First-principles data

Within SevenNet-0 (machine-learned potential), the (11-20) surface of Pb3Se2Te (space group P-3m1, #164) (4.4 Å film) is found to have a specific surface energy of 0.15 J m⁻².

A neutral Pd vacancy (site 1 of 3) in Pd5Al6 (space group C2/m) (33-atom cell) was studied in vdW-DF-C09, where its density of states within about 0.4 eV of the Fermi energy equals 0.300 states/eV per atom.

Within SevenNet-l3i5 (machine-learned potential), ordered Ba1.5Ca0.5Ag2SeTeF2 (space group I4mm, #107) is found to have a heat of formation of -2.00 eV/atom.

A neutral Al-on-Pd antisite defect in Ca2Pt3PdAl4 (space group P-4m2, #115) (40-atom cell) was studied in HSE06 hybrid DFT, where its density of states within about 0.4 eV of the Fermi energy equals 0.392 states/eV per atom.

Ga3Se2S (space group P3m1, #156) was studied in DD-RSH-CAM, where its calculated largest energy gap near the Fermi level equals 2.296 eV and its calculated energy gap between occupied and unoccupied states equals 2.296 eV.

SiSe2 (space group P21/c, #14) was studied in r2SCAN+D3(BJ), where its calculated largest energy gap near the Fermi level equals 2.693 eV and its calculated energy gap between occupied and unoccupied states equals 2.693 eV. In experiments on SiSe2 (phase not stated), the band gap is 2.4 eV.

Within PBEsol+DMFT, the (110) surface of Mn2GaGe (space group I4mm, #107) (5.7 Å film) is found to have a maximum dynamically screened moment of a d shell in the paramagnetic state of 3.677 μ_B and a largest equal-time local magnetic moment of any d shell of 3.788 μ_B.

Within DFT (PBEsol), La4AuBr5 (space group C2/m, #12) is found to have a density of states within about 0.2 eV of the Fermi energy of 0.539 states/eV per atom, a Hill shear modulus of 10.48 GPa, a Young's modulus (Voigt–Reuss–Hill average) of 26.69 GPa, a Poisson's ratio from the Hill-averaged bulk and shear moduli of 0.273, a longitudinal sound velocity vl (polycrystalline) of 2.397 km/s and a polycrystalline shear wave velocity of 1.339 km/s.